Computed values

Crystal  Space group  System  Method  Result
LiZrNiIn  F-43m  temperature: 600, bands: hse06, carriers: holes, doping: 19  AMSET without the carriers' screening of phonons (r2SCAN's bands fitted to HSE06's, with spin-orbit coupling)  p-type Seebeck coefficient S (10¹⁹ cm⁻³, 600 K, AMSET) 521 μV K⁻¹; peak thermoelectric power factor (PF) for holes calculated with AMSET at 600 K 90.1 μW/(cm K²); peak thermoelectric power factor (PF) for holes along the most favorable axis calculated with AMSET at 600 K 90.1 μW/(cm K²); AMSET peak σS² along the most favorable axis divided by σS² along the least favorable axis at equal p-type doping and 600 K 1.0; dimensionless figure of merit at 600 K, optimized over hole concentration, for an assumed phonon thermal conductivity 2.34
Ba7Cd2Zn4Hf4O21  Cm  -  r²SCAN  shear modulus G 37 GPa; elastic modulus (E) 97 GPa
Ni2GaAl2  P-3m1  -  r²SCAN  ρ 5.94 g cm⁻³; formation energy with respect to competing phases -8 meV/atom; atomisation energy per atom 4.45 eV atom⁻¹; total DOS at the Fermi energy 0.23 per eV per atom
Ba2MgTaO6  Fm-3m  (110) slab  r²SCAN  surface formation energy 1.0 J/m^2
Sc6MoO12  R-3  -  AMSET without the carriers' screening of phonons (r2SCAN's bands fitted to HSE06's, with spin-orbit coupling)  μe (AMSET, 900 K) 0.0 cm²/(V s); AMSET-calculated power factor (PF) at 900 K, maximised over electron concentration 1.2 μW/(cm K²); AMSET thermopower at n = 10¹⁹ cm⁻³ and T = 900 K -595 μV K⁻¹; zT_max (n-type, 900 K, assumed κ_lat) 0.11; electron drift mobility along the second-best axis at T = 900 K from AMSET 0.0 cm²/(V s); electron POP scattering rate at 900 K (undoped crystal) 17.6 per ps
BaMo3S6  Amm2  -  r²SCAN  formation energy -1.1 eV atom⁻¹
Si3(BO3)4  F-43c  -  HSE06  calculated smallest valence-to-conduction band separation at the same k-point 8.09 eV
Mg2PdAgGeSb  R3m  -  r2SCAN+rVV10  formation energy -0.3 eV atom⁻¹
Ni2SnAs  Pmmn  -  r²SCAN  average volume per atom 15 Å3/atom
Ba4SrGe2N6  Cc  (11-2) surface  r²SCAN  surface formation energy 0.7 J/m^2
MnTaO4  Cmmm  -  r²SCAN  average volume per atom 11 Å3/atom
L21 AgAuZn2  -  -  r²SCAN  intrinsic resistivity at 300 K 7 micro-ohm cm
Cs2Hg2ZnSnSb4  C222  -  HSE06  calculated smallest valence-to-conduction band separation at the same k-point 0.61 eV; calculated fundamental gap including spin–orbit effects 0.42 eV; ρ 5.67 g cm⁻³; formation energy with respect to competing phases 39 meV/atom
CdZnAs4  F222  (100) slab  r2SCAN+rVV10  surface formation energy 0.7 J/m^2
La2Be2SiO7  P21  -  HSE06  average volume per atom 12 Å3/atom
Ti2TaS6  P-31m  -  r²SCAN  incompressibility 33 GPa